DFT results

An inhibitor layer of octylphosphonic acid (bound by OctPO3H2 → PC8H18O3* + ½ H2) on bare Mo(110) (1.54 nm² cell) was studied in rev-vdW-DF2//r²SCAN+rVV10 (remark: r2SCAN+rVV10 missed its lab check on layers' densities and losses; its electronic state is in doubt), where its reaction energy per newly adsorbed molecule as the surface density rises from 5.9 to 6.5 molecules/nm² equals 7.34 eV.